a learned potential (on structures that it relaxed and DFT didn't) gives NiLa2BaO5 (I4/mcm) (ion: O, by: vacancy, directions: 3) an O vacancy migration barrier for 3D diffusion (machine-learning potential) of 0.94 eV. a learned potential (on structures that it relaxed and DFT didn't) gives HfNiLa2O6 (P2_1/c) (ion: O, by: vacancy, directions: 3) an O vacancy migration barrier for 3D diffusion (machine-learning potential) of 1.14 eV. a learned potential (on structures that it relaxed and DFT didn't) gives NiKO2 (I-42d) (ion: O, by: vacancy, directions: 3) an O vacancy migration barrier for 3D diffusion (machine-learning potential) of 0.62 eV. a learned potential (on structures that it relaxed and DFT didn't) predicts that orthorhombic-I HfO2 (ion: O, by: vacancy, directions: 3) has an O vacancy migration barrier for 3D diffusion (machine-learning potential) of 0.65 eV.